Simulation summary

compound  case  functional  remark  initial-state Al 2p BE shift vs. the perfect crystal (avg. of 2 atoms, 2.3 Å from defect center) [eV]  Al 2p initial-state CLS (binding-energy scale, perfect-crystal reference) of one atom at a distance of 2.4 Å from the defect centre [eV]  initial-state Al 2p BE shift vs. the perfect crystal (avg. of 2 atoms, 3.8 Å from defect center) [eV]  initial-state Al 2p BE shift vs. the perfect crystal (avg. of 2 atoms, 3.9 Å from defect center) [eV]
wurtzite AlN  O-on-N substitution neighboring a Ge-on-Al substitution, charge -2  r2SCAN  such values missed their lab check, which had only other elements  -0.36  -0.48  -0.96  -1.02